Simulation summary

Q: What does CCSD(T)//ωB97X-D3(BJ) give for gaseous SrMe2 (name: dimethylstrontium) (remark: not checked against measurements)?
A: The vertical ionisation energy (VIE) is 7.13 eV, the ionization energy (adiabatic) is 6.64 eV, the vertical EA is 0.66 eV, the electron affinity E(optimized neutral) − E(optimized anion) is 0.74 eV and the anion vertical detachment energy is 0.75 eV.

Task: estimate the B2GP-PLYP-D3(BJ)//ωB97X-D3(BJ) result for the gas-phase dissociation Si(nBu)F3 → Si(nBu)F2 + F (remark: not checked against measurements).
Answer: bond dissociation energy D_0 6.99 eV

Q: What does rev-vdW-DF2 give for Ag_5 on H-terminated Si(100)-(2×1), one H per dimer atom (lowest form found, unreacted with the surface) (remark: the same calculation in r2SCAN+rVV10 missed its lab check)?
A: The per-atom dissociation energy of the supported cluster into isolated adatoms is 0.60 eV, the ΔE per atom relative to bulk metal is 1.17 eV, the cohesive energy per atom of the adsorbed cluster, including its bonding to the surface, vs. free atoms (positive = bound) is 1.60 eV and the splitting energy into 3-atom + 2-atom adsorbed clusters is 0.93 eV.

Task: estimate the hybrid DFT (HSE06) result for an adatom of F on free-standing monolayer SnO (remark: not checked against measurements).
Answer: binding energy of the free neutral atom to the sheet (positive if bound) 2.86 eV

Q: What does hybrid DFT (HSE06) give for substitutional Cu on the C site (Cu_C) in zinc blende silicon carbide (remark: less sure for a partly filled d or f shell; a charge may not be stable; this method missed its lab check)?
A: The E(+3/+2) - E_VBM is 1.19 eV and the E_CBM - E(+3/+2) is 1.04 eV.

Q: What does rev-vdW-DF2 give for the dissociation of adsorbed CH2C(O)CHC(CH2)O into adsorbed CH2C(O)CHC(CH)O and H on N-precovered Rh(111) (4.0 N atoms per nm²) (1.01 nm² cell)?
A: The C-H bond length in the transition state (breaking bond) is 1.62 Å, the absolute value of the transition-state imaginary frequency, frozen slab is 739 cm-1, the net adsorbate charge at the transition state from Bader analysis is -0.56 e and the ΔE_ZPE‡ for the forward reaction is -0.17 eV.

Q: What does PBE0-D3(BJ)/SMD//B3LYP-D4 give for the hydrolytic ring opening of the silicon nitride model cluster Si(OH)2NH(SiH2NH)3 at the Si–N bond of Si(OH)2-NH with H3PO4 assistance in aqueous solution (3 further explicit waters, etchant at 1 mol/L, associative path) (remark: this method missed its lab check; the change with temperature is unreliable; ωB97M-V's Si-N barriers are far below those from measured etch rates)?
A: The log10 of the pseudo-first-order Eyring rate constant per bond in s⁻¹ at 80 °C and 1 mol/L etchant is 3.7 and the log10 of the pseudo-first-order Eyring rate constant per bond in s⁻¹ at 160 °C and 1 mol/L etchant is 3.2.

Task: estimate the r²SCAN+rVV10 result for the band of the antisymmetric C-H stretch of CH3 bonded to Si (6 modes per cell) at the reacting site after the step O-H* + SiMe3(NMe2) → O-SiMe3* + HNMe2 on hydroxylated MgO(111), with 13.1 bridging OH per nm² (0.9 nm² cell) (remark: such values missed their lab check in r2SCAN+rVV10; the product may have lower forms).
Answer: mean harmonic wavenumber weighted by IR intensity 3075 cm-1, anharmonic wavenumber estimated from a Morse potential 2946 cm-1 and harmonic frequency of the deuterated isotopologue (D replacing H) 2275 cm-1